DFT results

At the r2SCAN+U level, MgMnO3 ilmenite shows a phonon mean free path at 50% cumulative lattice thermal conductivity at 300 K (BTE, r2SCAN+U) of 59.3 nm, a Γ_4ph/Γ_total of heat-carrying phonons at 300 K (r2SCAN+U, BTE) of 3.8 % and a gain in phonon thermal conductivity at 300 K with a single isotope per element (r2SCAN with a Hubbard U) of 1.4 %. According to r2SCAN+U, LTT La2NiO4 has a phonon mean free path at 50% cumulative lattice thermal conductivity at 300 K (BTE, r2SCAN+U) of 13.5 nm and a Γ_4ph/Γ_total of heat-carrying phonons at 300 K (r2SCAN+U, BTE) of 12.0 %.